DFT results

We ran r²SCAN shifted to the HSE06 gap on Cu2ZnGeSe2S2 (Pmn21) and found that its index of refraction along a at a wavelength of 589 nm is 2.96, its refractive index for 589 nm light polarised parallel to the b-axis is 3.15 and its c-axis refractive index at 589 nm is 3.14.
When Ag5Rh2La4 (P2/m, monoclinic) is calculated with r2SCAN, the electric field gradient (EFG) Vzz at rhodium nuclei is 13.2 ×10²¹ V/m² and the EFG asymmetry parameter η at the Rh site is 0.57.
When Cs3Pa4O12 (Im-3m) is calculated with r2SCAN, the density of states at the Fermi level with spin-orbit coupling is 0.19 per eV per atom.
We ran r2SCAN on ZnAtO4H (Cc, monoclinic) and found that its mean Zn Bader volume is 11.0 Å3, its mean At Bader volume is 16.7 Å3, its mean O Bader volume is 17.1 Å3 and its mean H Bader volume is 2.8 Å3.